Simulation summary

amorphous SiO2 with 4.1 F per nm², reaction F* + HfCl4 → Cl* + HfFCl3, 1.45 nm² cell by HSE06-D3(BJ)//r2SCAN+rVV10 (remark: r2SCAN+rVV10 missed its lab check on barriers; an unconfirmed saddle; one patch of a glass that a learned potential made; the slab has a lower form) -> activation energy from the adsorbed state 1.00 eV, saddle-point energy relative to the isolated reactants 0.25 eV